Calculated properties

r2SCAN+rVV10 predicts that monoclinic ordered NbS2I0.5Br1.5 in Cm, #8 has a formation energy of -0.80 eV per atom.